compound	space group	system	method	remark	result
gamma-Li3PO4	-	-	G₀W₀@r²SCAN	-	computed difference between the direct and fundamental G0W0 band gaps without excitonic effects 0.00 eV
NaInTe2	I-42d, No. 122	-	HSE	-	computed energy band gap 2.12 eV
Cu3NbS4(001) surface	I-4, No. 82	-	r²SCAN	-	surface energy σ 0.12 J/m2
LiCuIn2Te4	I-4	-	r²SCAN+rVV10	the crystal is unstable	energy liberated on incorporation of O2 5.06 eV per molecule
Cr2ZrGeTe6	Fdd2, No. 43	transition: Curie	HSE06 fit to orders, Monte Carlo	-	Curie point from an HSE06 fit to magnetic orderings 145 K
CoMnO3(OH)	Pm, No. 6	(100)-oriented surface	r²SCAN+rVV10	may be polar	surface energy σ 1.60 J/m2
LiMnPo2	Pnnm, No. 58	-	r²SCAN	-	formation energy from the elements -0.52 eV per atom
Y2Fe2C2H	Pmmm, No. 47	-	r²SCAN	-	calculated density 5.52 g cm⁻³; E_coh 5.33 eV per atom; DOS at E_F 0.244 per eV per atom
ZrRu2O7	Cmmm, No. 65	-	r²SCAN+rVV10	-	site magnetic moment (max.) 1.21 Bohr magnetons; saturation magnetisation μ_0M_s 0.00 T; magnetic energy difference ΔE = E_other − E_FM (lowest-energy other order) -165 meV per magnetic atom
ZrCoPdIn	F-43m, No. 216	-	r²SCAN	-	magnetic moment 0.00 μB/atom
Hf2Sn4Nb2O13	P1, No. 1	-	r²SCAN	-	bulk modulus 97 GPa
Ni2Rh2O5	P-3	-	r²SCAN+U	-	site magnetic moment (max.) 1.65 Bohr magnetons; saturation magnetisation μ_0M_s 0.00 T; magnetic energy difference ΔE = E_other − E_FM (lowest-energy other order) -52 meV per magnetic atom
CrBi3As	P1, No. 1	-	r²SCAN+rVV10	the magnetic order is undecided	magnetic moment 0.00 μB/atom
RuNb2O6	Pbcn, No. 60	-	r²SCAN	-	formation energy from the elements -2.44 eV per atom
PbGe2O6	P21212	(011) surface	r²SCAN	-	ionisation energy 7.44 eV
Nd2EuVSe6	P21212, No. 18	-	r²SCAN	-	average volume per atom 24.9 Å3/atom
Zr3BN5	Pnma, No. 62	-	r²SCAN	-	calculated density 5.60 g cm⁻³; decomposition energy ΔE_d (compound minus competing phases) 56 meV atom⁻¹; E_coh 6.90 eV per atom
CuBO3	R-3c, No. 167	-	r²SCAN	-	calculated density 4.79 g cm⁻³; decomposition energy ΔE_d (compound minus competing phases) 95 meV atom⁻¹; E_coh 5.25 eV per atom
WB6	P63/m, No. 176	-	r²SCAN	-	average volume per atom 7.9 Å3/atom
Sc2Sn3N4	P21/m	-	r²SCAN+rVV10	-	magnetic moment 0.00 μB/atom
YAl3S6	R-3m, No. 166	-	r²SCAN+rVV10	the magnetic order is undecided	site magnetic moment (max.) 0.15 Bohr magnetons; saturation magnetisation μ_0M_s 0.03 T; magnitude of the spin polarisation P at the Fermi energy 26 %; magnetic energy difference ΔE = E_other − E_FM (lowest-energy other order) 1 meV per magnetic atom
Rb4NaGeO3(NH)(NH2)	P-1, No. 2	gap: HSE06, wavelength: 589, thickness: 500	r²SCAN with independent particles and HSE06's gap, at 589 nm	-	real part of the refractive index at 589 nm (provided the direct gap exceeds the photon energy) 1.68; optical birefringence at λ = 589 nm (provided ħω is below the direct bandgap) 0.041
Ti2FeNi	Fm-3m, No. 225	-	r²SCAN	-	site magnetic moment (max.) 1.59 Bohr magnetons; saturation magnetisation μ_0M_s 0.23 T; magnitude of the spin polarisation P at the Fermi energy 22 %; magnetic energy difference ΔE = E_other − E_FM (lowest-energy other order) 15 meV per magnetic atom
Mg2WSe5	Pca21, No. 29	-	r²SCAN+rVV10	-	computed E_g (direct) 1.50 eV
Y2BeO4	P21/c, No. 14	-	r²SCAN	-	bulk modulus 163 GPa
LiAlTiSe4	I-4, No. 82	-	HSEsol	-	computed energy band gap 2.33 eV
Fe3Ni4	I4/mmm, No. 139	-	r²SCAN	-	computed energy band gap 0.00 eV
ordered MgSe0.6S0.4	Cmc21, No. 36	-	r²SCAN+rVV10	-	computed energy band gap 3.46 eV
TiSe3	P21/m, No. 11	NM calculation	r²SCAN+rVV10	-	formation energy from the elements -0.97 eV per atom
MnFeN2	I-42d	-	GGA-PBEsol	-	formation energy from the elements -0.34 eV per atom
BiMoO4	C2/c, No. 15	-	r²SCAN+rVV10	-	site magnetic moment (max.) 0.49 Bohr magnetons; saturation magnetisation μ_0M_s 0.13 T; magnitude of the spin polarisation P at the Fermi energy 80 %; magnetic energy difference ΔE = E_other − E_FM (lowest-energy other order) 5 meV per magnetic atom
MnCoSn	Cmcm, No. 63	-	r²SCAN	-	formation energy from the elements -0.02 eV per atom